PbGe3Te8 [P422, no. 89] was studied in PET-MAD-S 1.6 (machine-learned potential) (remark: doubtful: the cell and its end members may not have kept one structure), where its energy of mixing ΔE_mix (reference states: PbTe2 and GeTe2, both in space group I4/mcm) equals 10.38 meV per atom.